First-principles data

* Sc₈Ni₂Ag (space group No. 12): DFT-r2SCAN Vzz(Ni) 4.13 ×10²¹ V/m², asymmetry parameter of the electric field gradient at Ni 0.66, magnitude of e²qQ/h at the Ni site 16.2 MHz, frequency of the uppermost Ni NQR line 8.66 MHz, Vzz(Ag) -9.19 ×10²¹ V/m², asymmetry parameter of the electric field gradient at Ag 0.01